Computed values

crystal & symmetry & theory & result \\
\hline
hexagonal Ni$_3$Ge$_2$Sb & P6/mmm & DFT-LDA & bulk modulus 158 GPa \\
tetragonal zinc metaborate & I$\bar{4}$ & r2SCAN meta-GGA & computed E$_g$^dir 6.03 eV \\